First-principles data

ZnBrCl (Pmm2) | r2SCAN+rVV10 | enthalpy of formation -1.21 eV per atom
RaCd2As2 (I4/mmm, No. 139) | r2SCAN+rVV10 | enthalpy of formation -0.72 eV per atom
TiMnFe2Sb2 (Pmm2) | DFT-PBE | enthalpy of formation 0.18 eV per atom
YNiMnO4 (P21, No. 4) | r2SCAN+U+rVV10 | enthalpy of formation -2.48 eV per atom
Ti3W2O11Cl2 (P21) | DFT (r2SCAN) | enthalpy of formation -2.64 eV per atom
BiCuOS (P4/nmm) | DFT (r2SCAN) | enthalpy of formation -0.76 eV per atom
Be4Br3F5 (P1, No. 1) | hybrid DFT (HSE06) | enthalpy of formation -2.53 eV per atom
KMn4AsS3 (Amm2, No. 38) | DFT (r2SCAN) | enthalpy of formation -0.98 eV per atom
Lu3Ir3Ga8 (Immm, No. 71) | DFT (r2SCAN) | enthalpy of formation -0.69 eV per atom
MgMn2Ge2 (I4/mmm) | DFT (r2SCAN) | enthalpy of formation -0.14 eV per atom
Li3Cu4NiO8 (C2/m) | DFT (r2SCAN) | enthalpy of formation -1.18 eV per atom
Cs2KOsO6 (P4mm, No. 99) | DFT (r2SCAN) | enthalpy of formation -1.38 eV per atom
YPt2Al (P63/mmc, No. 194) | DFT (r2SCAN) | enthalpy of formation -1.26 eV per atom
BiCuF6 (P-1) | DFT (r2SCAN) | enthalpy of formation -2.09 eV per atom
NaZnAlSb2 (I-4m2, No. 119) | HSEsol | enthalpy of formation -0.24 eV per atom
WReRh (Ama2, No. 40) | DFT (r2SCAN) | enthalpy of formation -0.01 eV per atom